Computed values

With PBE0-D3(BJ)//ωB97X-D3(BJ), we obtain for the production of NH2⁻ plus GeH2(NH2) by dissociative attachment of a free electron to vapor-phase GeH2(NH2)2 (remark: not checked against measurements) a minimum energy thermochemically required for the reaction at 0 K of 2.91 eV.